Calculated properties

[r2SCAN] amorphous In-Ga-Zn oxide (In:Ga:Zn = 1:2:1), Zn atom (bonded to 4 O; to 5 O without the defect; 2.24 Å from the defect) at an O vacancy (charge +2; the missing O was bonded to 2 Ga and 1 Zn; nearest metals Zn at 2.2 Å, Ga at 2.3 Å, Ga at 2.3 Å, Ga at 3.0 Å and Ga at 3.2 Å) (remark: such values missed their lab check; a learned potential made the glass): quadrupole coupling C_Q of ⁶⁷Zn = 28.0 MHz, field-gradient asymmetry η = 0.11